First-principles data

TbPd3Au2 [Cmmm], neutral Pd vacancy by r2SCAN meta-GGA (remark: 4f moments left out) -> change in net magnetic moment per vacancy 0.00 μ_B
TiNb2C2 [R-3m], neutral C vacancy by r2SCAN meta-GGA -> change in net magnetic moment per vacancy 0.00 μ_B
orthorhombic ErFeIr [#74], neutral V_Fe by r2SCAN meta-GGA (remark: 4f moments left out) -> change in net magnetic moment per vacancy -2.64 μ_B
orthorhombic ordered Cu2Se2.5S0.5 [#59], neutral V_Cu by r2SCAN meta-GGA -> change in net magnetic moment per vacancy 0.00 μ_B
Zn5TeSe4 [I-4m2], neutral Se vacancy by r2SCAN+rVV10 -> change in net magnetic moment per vacancy 0.00 μ_B
rhombohedral Ra3Ir2O9 [#167], neutral V_O by r2SCAN meta-GGA -> change in net magnetic moment per vacancy 2 μ_B
ZrGeTe3 [Pnma], neutral Ge vacancy by r2SCAN+rVV10 -> change in net magnetic moment per vacancy 0.00 μ_B
tetragonal ordered Mg0.75Cd0.25Te [#115], neutral V_Cd by r2SCAN+rVV10 -> change in net magnetic moment per vacancy 0.00 μ_B
triclinic Ga27As25N2 [#1], neutral V_Ga by r2SCAN meta-GGA -> change in net magnetic moment per vacancy 0.00 μ_B
rock-salt TiC [Fm-3m], neutral C vacancy by r2SCAN meta-GGA -> change in net magnetic moment per vacancy 0.00 μ_B
monoclinic LiSmO2 [#14], neutral V_O by r2SCAN meta-GGA (remark: 4f moments left out) -> change in net magnetic moment per vacancy 0.00 μ_B
defect chalcopyrite cadmium gallium telluride [#82], neutral V_Te by r2SCAN+rVV10 -> change in net magnetic moment per vacancy 0.00 μ_B
cubic PdSbTe [#198], neutral V_Sb by r2SCAN meta-GGA -> change in net magnetic moment per vacancy 0.00 μ_B
Zn2Fe3CrO8 [R-3m], neutral Fe vacancy by r2SCAN+U -> change in net magnetic moment per vacancy -3.98 μ_B
Sc2HfTaN4 [P-6m2], neutral N vacancy by r2SCAN meta-GGA -> change in net magnetic moment per vacancy -2.94 μ_B
trigonal CaAg2S2 [#164], neutral V_Ag by r2SCAN meta-GGA -> change in net magnetic moment per vacancy 0.00 μ_B
triclinic sodium orthosilicate [#2], neutral V_Si by r2SCAN meta-GGA -> change in net magnetic moment per vacancy 0.00 μ_B
Li6Mn9O20 [P-1], neutral O vacancy by r2SCAN+U -> change in net magnetic moment per vacancy 2 μ_B
NdAg3Te3 [R-3], neutral Te vacancy by r2SCAN+rVV10 (remark: 4f moments left out) -> change in net magnetic moment per vacancy 0.00 μ_B
orthorhombic nickel selenate [#63], neutral V_Ni by r2SCAN+U -> change in net magnetic moment per vacancy 0.25 μ_B
baddeleyite-type tantalum oxynitride, neutral V_N by r2SCAN meta-GGA -> change in net magnetic moment per vacancy 0.00 μ_B
Ca2Zr3O8 [C2/m], neutral O vacancy by r2SCAN meta-GGA -> change in net magnetic moment per vacancy 0.00 μ_B
orthorhombic La3NbO7 [#63], neutral V_La by r2SCAN meta-GGA -> change in net magnetic moment per vacancy 1 μ_B
rhombohedral ScTaC2 [#166], neutral V_C by r2SCAN meta-GGA -> change in net magnetic moment per vacancy 0.00 μ_B